{"formula": "InSbSe3", "sg": "P3m1", "case": "sheet, 3 layers", "xc": "HSE06+D3", "cleaving energy [J/m^2]": 0.26}